{"formula": "amorphous In-Ga-Zn oxide (In:Ga:Zn = 3:2:1)", "case": "In atom (bonded to 6 O; 3.91 Å from the defect) at an O vacancy holding one H (charge -1; as H on metal; the missing O was bonded to 3 In; nearest metals In at 1.9 Å, In at 2.0 Å, In at 2.4 Å, In at 3.0 Å and Ga at 3.5 Å)", "xc": "LAK on r2SCAN geometries", "remark": "such values missed their lab check, which had only other elements; a learned potential made the glass; metals trap two of the electrons, and in HSE06 such forms are almost never as stable as charge +1; the sign means little, as η is near 1", "quadrupole coupling C_Q of ¹¹⁵In [MHz]": -128}
{"formula": "amorphous ternary oxide containing indium and gallium in a mole ratio of 2 to 1", "case": "In atom (bonded to 5 O; 3.65 Å from the defect) at interstitial H (charge -1; as a hydroxyl; nearest metals In at 2.8 Å, In at 2.9 Å, Ga at 2.9 Å, In at 3.0 Å and In at 3.1 Å)", "xc": "LAK on r2SCAN geometries", "remark": "such values missed their lab check, which had only other elements; a learned potential made the glass; metals trap two of the electrons, and in HSE06 such forms are almost never as stable as charge +1; includes a lasting rearrangement of the glass", "quadrupole coupling C_Q of ¹¹⁵In [MHz]": 254}
{"formula": "a-InGaZnO (In:Ga:Zn = 3:1:1)", "case": "In atom (bonded to 5 O; 3.56 Å from the defect) at an O vacancy holding two H (charge 0; as two H on metals; the missing O was bonded to 1 In and 2 Ga; nearest metals Ga at 2.0 Å, Ga at 2.2 Å, In at 2.7 Å, In at 3.4 Å and In at 3.6 Å)", "xc": "DFT-r2SCAN", "remark": "such values missed their lab check, which had only other elements; a learned potential made the glass; the sign means little, as η is near 1", "quadrupole coupling C_Q of ¹¹⁵In [MHz]": -166, "field-gradient asymmetry η": 0.94}
{"formula": "a-InGaZnO (In:Ga:Zn = 10:1:1)", "case": "In atom (bonded to 6 O; 3.71 Å from the defect) at interstitial H (charge -1; as H on metal; nearest metals In at 1.8 Å, Ga at 2.3 Å, In at 2.9 Å, In at 2.9 Å and In at 3.7 Å)", "xc": "LAK on r2SCAN geometries", "remark": "such values missed their lab check, which had only other elements; a learned potential made the glass; usually not the lowest form at this charge", "quadrupole coupling C_Q of ¹¹⁵In [MHz]": 384}
{"formula": "amorphous ternary oxide containing indium and zinc in a mole ratio of 5 to 1", "case": "In atom (bonded to 5 O; 3.76 Å from the defect) at an O vacancy holding one H (charge -1; as H on metal; the missing O was bonded to 4 In; nearest metals In at 1.9 Å, In at 2.0 Å, In at 2.3 Å, In at 2.9 Å and Zn at 3.7 Å)", "xc": "DFT-r2SCAN", "remark": "such values missed their lab check, which had only other elements; a learned potential made the glass; it may ionize in a larger cell; metals trap two of the electrons, and in HSE06 such forms are almost never as stable as charge +1", "quadrupole coupling C_Q of ¹¹⁵In [MHz]": 236, "field-gradient asymmetry η": 0.26}
{"formula": "amorphous ternary oxide containing indium and gallium in a mole ratio of 3 to 1", "case": "In atom (bonded to 6 O; to 5 O without the defect; 2.76 Å from the defect) at interstitial H (charge -1; as a hydroxyl; nearest metals In at 2.5 Å, In at 2.5 Å, In at 2.8 Å, In at 3.0 Å and In at 3.3 Å)", "xc": "LAK on r2SCAN geometries", "remark": "such values missed their lab check, which had only other elements; a learned potential made the glass; it may ionize in a larger cell; metals trap two of the electrons, and in HSE06 such forms are almost never as stable as charge +1; includes a lasting rearrangement of the glass", "quadrupole coupling C_Q of ¹¹⁵In [MHz]": -117}
{"formula": "amorphous ternary oxide containing indium and zinc in a mole ratio of 2 to 1", "case": "In atom (bonded to 5 O at 2.07 to 2.18 Å), no defects, quench #3", "xc": "DFT-r2SCAN", "remark": "such values missed their lab check, which had only other elements; a learned potential made the glass; the sign means little, as η is near 1", "quadrupole coupling C_Q of ¹¹⁵In [MHz]": 234, "field-gradient asymmetry η": 0.91}
{"formula": "a-InGaZnO (In:Ga:Zn = 1:4:1)", "case": "In atom (with a share of the trapped electrons; neighbours O at 2.08, 2.17 and 2.19 Å; nearest metal Ga at 2.67 Å; 1.57 Å from the defect) at an O vacancy (charge 0; the missing O was bonded to 1 In, 1 Ga and 1 Zn; nearest metals Ga at 1.5 Å, In at 1.6 Å, Zn at 2.2 Å, Ga at 3.3 Å and Ga at 3.6 Å)", "xc": "LAK on r2SCAN geometries", "remark": "such values missed their lab check, which had only other elements; a learned potential made the glass", "quadrupole coupling C_Q of ¹¹⁵In [MHz]": -343, "field-gradient asymmetry η": 0.47}
{"formula": "a-InGaZnO (In:Ga:Zn = 4:1:1)", "case": "In atom (bonded to 5 O; 3.60 Å from the defect) at interstitial H (charge +1; as a hydroxyl; nearest metals In at 2.5 Å, Zn at 2.5 Å, In at 2.6 Å, In at 2.8 Å and In at 3.0 Å)", "xc": "LAK on r2SCAN geometries", "remark": "such values missed their lab check, which had only other elements; a learned potential made the glass; the sign means little, as η is near 1", "quadrupole coupling C_Q of ¹¹⁵In [MHz]": 190}
{"formula": "amorphous ternary oxide containing indium and zinc in a mole ratio of 1 to 2", "case": "In atom (bonded to 6 O at 2.11 to 2.41 Å), no defects, quench #4", "xc": "HSE06 on r2SCAN geometries", "remark": "such values missed their lab check, which had only other elements; a learned potential made the glass; the sign means little, as η is near 1", "quadrupole coupling C_Q of ¹¹⁵In [MHz]": 194}
{"formula": "amorphous In2O3", "case": "In atom (bonded to 6 O; 3.70 Å from the defect) at an O vacancy holding two H (charge +2; as one H on metal and a hydroxyl; the missing O was bonded to 3 In; nearest metals In at 2.2 Å, In at 2.3 Å, In at 2.4 Å, In at 3.2 Å and In at 3.2 Å)", "xc": "HSE06 on r2SCAN geometries", "remark": "such values missed their lab check, which had only other elements; a learned potential made the glass", "quadrupole coupling C_Q of ¹¹⁵In [MHz]": -119}
{"formula": "amorphous In-Ga-Zn oxide (In:Ga:Zn = 2:1:3)", "case": "In atom (bonded to 5 O; 2.58 Å from the defect) at an O vacancy (charge +2; the missing O was bonded to 2 In and 2 Zn; nearest metals Zn at 1.8 Å, In at 2.6 Å, Zn at 2.6 Å, In at 2.7 Å and In at 3.4 Å)", "xc": "DFT-r2SCAN", "remark": "such values missed their lab check, which had only other elements; a learned potential made the glass; includes a lasting rearrangement of the glass", "quadrupole coupling C_Q of ¹¹⁵In [MHz]": 281, "field-gradient asymmetry η": 0.14}
{"formula": "a-InGaZnO (In:Ga:Zn = 2:3:1)", "case": "In atom (bonded to 5 O at 2.07 to 2.17 Å), no defects, quench #6", "xc": "DFT-r2SCAN", "remark": "such values missed their lab check, which had only other elements; a learned potential made the glass", "quadrupole coupling C_Q of ¹¹⁵In [MHz]": 280, "field-gradient asymmetry η": 0.24}
{"formula": "amorphous ternary oxide containing indium and zinc in a mole ratio of 1 to 3", "case": "In atom (neighbours O at 2.08, 2.15, 2.24 and 2.31 Å; H at 1.76 Å; nearest metal Zn at 2.95 Å; 1.76 Å from the defect) at interstitial H (charge -1; as H on metal; nearest metals In at 1.8 Å, Zn at 2.5 Å, Zn at 2.6 Å, Zn at 2.7 Å and Zn at 3.2 Å)", "xc": "LAK on r2SCAN geometries", "remark": "such values missed their lab check, which had only other elements; a learned potential made the glass; usually not the lowest form at this charge", "quadrupole coupling C_Q of ¹¹⁵In [MHz]": -302, "field-gradient asymmetry η": 0.53}
{"formula": "amorphous ternary oxide containing indium and gallium in a mole ratio of 1 to 2", "case": "In atom (bonded to 5 O; 3.81 Å from the defect) at an O vacancy (charge +2; the missing O was bonded to 1 In and 2 Ga; nearest metals Ga at 2.0 Å, Ga at 2.1 Å, In at 2.2 Å, Ga at 3.3 Å and Ga at 3.5 Å)", "xc": "LAK on r2SCAN geometries", "remark": "such values missed their lab check, which had only other elements; a learned potential made the glass", "quadrupole coupling C_Q of ¹¹⁵In [MHz]": -184}
{"formula": "amorphous InGaZnO4", "case": "In atom (bonded to 5 O; to 6 O without the defect; 2.55 Å from the defect) at an O vacancy with one H 2.4 Å away (charge -1; as H on metal; the missing O was bonded to 3 In and 1 Ga; the metals nearest to the vacant site are Ga at 1.4 Å, In at 1.9 Å, In at 2.1 Å, In at 2.5 Å and Ga at 3.4 Å)", "xc": "LAK on r2SCAN geometries", "remark": "such values missed their lab check, which had only other elements; a learned potential made the glass; it may ionize in a larger cell; metals trap two of the electrons, and in HSE06 such forms are almost never as stable as charge +1; the sign means little, as η is near 1", "quadrupole coupling C_Q of ¹¹⁵In [MHz]": 157}